According to HSE06, MnAu3Mg (space group P21/m) (on the lattice of MnAu3Al) has a net magnetic moment μ of 0.9 μB per atom.